Calculated properties

* Sr3Nb2O7 (space group #139): r²SCAN interband ε2 (0.5 eV) 0.73, interband ε2 (0.75 eV) 4.6, interband ε2 (1 eV) 19, interband ε2 (1.25 eV) 5.1, interband ε2 (1.5 eV) 0.55, interband ε2 (2 eV) 0.39
* ordered In1.5Ga0.5O3 (space group #206): r²SCAN distance to the next valence band 0.00 eV
* Zr5Mn4Pd (space group #123): r²SCAN plasma frequency 3.39 eV, rms Fermi velocity 3.51 ×10⁵ m/s, resistivity times mean free path 16.4 ×10⁻¹⁶ Ω m², lowest plasma frequency 1.62 eV, highest plasma frequency 3.99 eV, resistivity times mean free path along best axis 12.0 ×10⁻¹⁶ Ω m²
* C8H7NO3 (space group #7): r²SCAN+rVV10 distance to the next valence band 0.00 eV
* Ba2CaPt4Bi3 (space group #115): r²SCAN+rVV10 states at Fermi level with spin-orbit coupling 0.46 per eV per atom
* CsZn2ScBr8 (space group R-3): HSE calculated least direct gap 3.63 eV, calculated band gap with spin-orbit coupling 3.48 eV
* K6ReP4 (space group #186): r²SCAN+rVV10 nearest neighbours (Re–P) 2.27 Å, nearest neighbours (K–P) 3.24 Å
* SrFe2In9 (space group #191): r²SCAN electrons per atom (filled shells, Fe 3d) 6.9, band centre from the Fermi level (filled shells, Fe 3d) -2.25 eV, electrons per atom (filled shells, In 5s) 1.2, band centre from the Fermi level (filled shells, In 5s) -5.44 eV, electrons per atom (filled shells, In 5p) 2.1, band centre from the Fermi level (filled shells, In 5p) -3.31 eV
* ScRu6Al5 (space group #71): r²SCAN width of hyperbolic range 0.00 eV, mean interband ε2 from 800 to 2500 nm 29
* ordered Ba1.5Ca0.5Pt (space group #12): r²SCAN+rVV10 field gradient Vzz (Ca) 1.10 ×10²¹ V/m², field gradient's asymmetry (Ca) 0.08, quadrupole coupling size (Ca) 1.08 MHz, highest NQR line (Ca) 0.232 MHz
* Ba3Pd3Ge (space group #63): r²SCAN electrons per atom (filled shells, Ge 4p) 3.4, band centre from the Fermi level (filled shells, Ge 4p) -2.28 eV
* C48H26S2 (space group #5): r²SCAN+rVV10 electron density of states mass 9.5 m_e, effective density of conduction states at 300 K 7.4e+20 per cm³, distance to the next conduction band 0.04 eV, hole mass 2.5 m_e, hole density of states mass 2.7 m_e, effective density of valence states at 300 K 1.1e+20 per cm³
* C26H32Cl4N4O2Pt (space group P-1): r²SCAN+rVV10 mean Bader charge (N) -0.88 e, mean Bader charge (H) 0.04 e, mean Bader charge (Pt) 1.21 e, mean Bader charge (C) 0.17 e, mean Bader charge (O) -0.80 e, mean Bader charge (Cl) -0.43 e
* KNaCuBr3 (space group #11): r²SCAN+rVV10 electrons per atom (filled shells, K 3p) 6.0, band centre from the valence band top (filled shells, K 3p) -13.31 eV, electrons per atom (filled shells, Cu 3d) 9.9, band centre from the valence band top (filled shells, Cu 3d) -0.98 eV, electrons per atom (filled shells, Br 4p) 5.7, band centre from the valence band top (filled shells, Br 4p) -2.80 eV
* FeRh4CuIn2 (space group P4/mmm): r²SCAN formation energy -0.31 eV per atom
* Na3Bi2UTe6 (space group C2/m): r²SCAN+rVV10 shifted to the HSE06 gap refractive index at 589 nm (perpendicular to the ab plane) 3.13, refractive index at 589 nm (at 24° from b) 3.46, refractive index at 589 nm (at 24° from a) 3.49
* BaCu2BiSb (space group #129): r²SCAN+rVV10 quadrupole coupling size (Bi) 667 MHz, highest NQR line (Bi) 111 MHz, field gradient Vzz (Sb) 1.57 ×10²¹ V/m², field gradient's asymmetry (Sb) 0.00, quadrupole coupling size (Sb) 20.7 MHz, highest NQR line (Sb) 6.20 MHz
* RbCuPuCl5 (space group #15): r²SCAN+U electrons per atom (filled shells, Rb 4p) 6.0, band centre from the valence band top (filled shells, Rb 4p) -10.81 eV, electrons per atom (filled shells, Cu 3d) 9.8, band centre from the valence band top (filled shells, Cu 3d) -0.39 eV, electrons per atom (filled shells, Pu 6d) 1.8, electrons per atom (filled shells, Pu 5f) 5.3
* Bi3(TeO6)(BO3) (space group #173): GW (G₀W₀@r²SCAN) calculated band gap 4.50 eV
* CeIr2B2C (space group #139), 193Ir Mössbauer spectrum: r²SCAN isomer shift against Ir metal (Ir) 0.61 mm/s
* RbBiTeSe (space group #160): r²SCAN shifted to the HSE06 gap + spin-orbit coupling calculated onset above band gap 0.12 eV, onset of direct absorption at 10 per μm 1.50 eV, direct absorption at 589 nm 24 per μm, efficiency of an ideal solar cell 0.5 μm thick by direct absorption 28.6 %
* Ta2BC (space group #63): r²SCAN calculated band gap 0.00 eV
* C11H6AgNO4 (space group #2): r²SCAN+rVV10 elastic constant (C45) 2.5 GPa, elastic constant (C46) 2.0 GPa, elastic constant (C56) 0.2 GPa
* Ti5Ge3N (space group #193): r²SCAN interband ε2 (0.5 eV) 43, interband ε2 (0.75 eV) 34, interband ε2 (1 eV) 26, interband ε2 (1.25 eV) 21, interband ε2 (1.5 eV) 27, interband ε2 (2 eV) 19
* BiZnO3 (space group #146): r²SCAN shear modulus 34.3 GPa, Young's modulus 94.7 GPa, Poisson ratio 0.38, density 8.44 g/cm³, hydrostatic bulk modulus 129 GPa, universal anisotropy index 2.8
* YRh6Si4 (space group #187): r²SCAN field gradient Vzz (Y) -4.78 ×10²¹ V/m², field gradient's asymmetry (Y) 0.00
* SrPdGa3 (space group #63): r²SCAN colour CIELAB (L*) 82, colour CIELAB (a*) -1, colour CIELAB (b*) 11, colour CIELAB (C*) 11
* KLuFeO3 (space group #63): r²SCAN+U energy above hull 162 meV/atom, density 5.33 g/cm³
* Sr2CaLaIr (space group #123): r²SCAN width of hyperbolic range 0.00 eV, mean interband ε2 from 800 to 2500 nm 26
* Ba2PdGa4Ge3 (space group #115): r²SCAN colour CIELAB (L*) 79, colour CIELAB (a*) 1, colour CIELAB (b*) -1, colour CIELAB (C*) 2
* Mg5GeBr12 (space group C2/m): r²SCAN+rVV10 calculated band gap 3.68 eV
* VCrRhPt (space group #119): r²SCAN plasma frequency 4.47 eV, rms Fermi velocity 3.79 ×10⁵ m/s, resistivity times mean free path 10.7 ×10⁻¹⁶ Ω m², lowest plasma frequency 4.02 eV, highest plasma frequency 4.67 eV, resistivity times mean free path along best axis 9.68 ×10⁻¹⁶ Ω m²